Computed values

Formula; System; Functional; Distance between Na and its nearest neighbor O in the -1 charge state [angstrom]; Δr(Na) from the lattice site, q = -1 [angstrom]
rhombohedral BaTiO3; Na-for-Ba substitution (Na_Ba); hybrid DFT (HSE06); 2.56; 0.25